Simulation summary

According to HSE06-D3(BJ)//r²SCAN+rVV10, the reaction Ga(acac)3* → Ga vacancy + Ga(acac)3(g) at a top Ga atom (originally bonded to 5 F) on GaF3(01-12) at its fivefold site (2.01 nm² cell) (remark: not checked against measurements; a state may be metastable) has an energy required for desorption of the etch product of 2.87 eV.

At the rev-vdW-DF2//r²SCAN+rVV10 level, the reaction Al(hfac)3* → Al vacancy + Al(hfac)3(g) at a top Al atom (originally bonded to 3 F and 3 O) on fluorinated α-Al2O3(0001), with 10.2 F per nm² (in a rebuilt form of the surface, 1.37 nm² cell) (remark: not checked against measurements; a state may be metastable; crowded by its periodic images; the starting site has a lower form; the surface has many rebuilt forms, and lower ones may exist) shows an energy required for desorption of the etch product of 2.81 eV.

At the HSE06-D3(BJ)//r²SCAN+rVV10 level, the reaction Zn(OCH3)2* + 2 H* (on O) → Zn vacancy holding 2 H + Zn(OCH3)2(g) at a top Zn atom (originally bonded to 3 O) on adsorbate-free wurtzite ZnO(10-10) (1.34 nm² slab cell) (remark: not checked against measurements) shows an energy required for desorption of the etch product of 3.68 eV.

At the RPBE//r²SCAN+rVV10 level, the reaction HfCl* + 3 F* → Hf vacancy + HfF3Cl(g) at a top Hf atom (originally bonded to 6 F) on (100) surface of HfF4 (1.52 nm² slab cell) (remark: not checked against measurements) shows an energy required for desorption of the etch product of 0.66 eV.